Computed values

## CuPrS2 in P2_1/c
r2SCAN shifted to the HSE06 gap results
refractive index along the a axis at 589 nm: 3.02
refractive index at 589 nm normal to the ab plane: 3.23
refractive index along the b axis at 589 nm: 3.26

## RbCs3OCl2 in Immm
r2SCAN+rVV10 results
absolute value of eQV_zz/h at the oxygen nucleus: 1.11 MHz
max. NQR freq. (O): 0.333 MHz
principal EFG component Vzz at the Cl site: -1.46 ×10²¹ V/m²
ηQ(Cl): 0.90
absolute value of eQV_zz/h at the chlorine nucleus: 2.88 MHz
max. NQR freq. (Cl): 1.62 MHz